1. trigonal NbMoCN in #156: GGA-PBE near-Fermi-level density of states (DOS, window half-width ≈ 0.4 eV) 0.376 states/eV per atom
2. TiNbSi4 in Amm2: GGA-PBEsol near-Fermi-level density of states (DOS, window half-width ≈ 0.4 eV) 0.399 states/eV per atom
3. 1T-platinum ditelluride, neutral platinum vacancy (V_{Pt}), 27-atom cell: LAK near-Fermi-level density of states (DOS, window half-width ≈ 0.4 eV) 0.396 states/eV per atom
4. monoclinic TiW7 in #10, neutral tungsten vacancy (V_{W}) (site 3 of 4), 32-atom cell: r²SCAN near-Fermi-level density of states (DOS, window half-width ≈ 0.4 eV) 0.616 states/eV per atom